Computed values

SnSi3C (R3m, rhombohedral) | r2SCAN+SOC | electronic density of states near the Fermi level (within about 0.2 eV) 0.123 states/eV per atom
Ir5VNb4(110) slab (P4/mmm, tetragonal), slab thickness = 6.0 Å | DFT-PBEsol | electronic density of states near the Fermi level (within about 0.2 eV) 1.039 states/eV per atom
CoAl6Ge2 (P-62m), (10-10) surface, 11.5 Å film | DFT-r2SCAN | electronic density of states near the Fermi level (within about 0.2 eV) 0.318 states/eV per atom
AlAg2(010) slab (P2_1/m, monoclinic), slab thickness = 7.5 Å | r2SCAN+SOC | electronic density of states near the Fermi level (within about 0.2 eV) 0.257 states/eV per atom